1. monoclinic V(SO$_{4}$)$_{2}$Cl [No. 12]: r²SCAN+rVV10 electron mass (along b) 1.6 m_e, electron mass (along a) 2.5 m_e
2. monoclinic Cs$_{2}$CeP$_{2}$S$_{7}$ [No. 5]: r²SCAN+rVV10 electron mass (along b) 11 m_e
3. monoclinic YCuSnSe$_{3}$ [No. 11]: r²SCAN+rVV10 electron mass (along b) 0.32 m_e, electron mass (at 5° from a) 0.66 m_e, electron mass (at 5° from the normal to the ab plane) 1.7 m_e
4. ReTe2 [P-1]: r²SCAN+rVV10 electron mass (at 10° from [1−10]) 0.71 m_e, electron mass (at 11° from [110]) 1.1 m_e, electron mass (at 5° from the normal to the ab plane) 1.9 m_e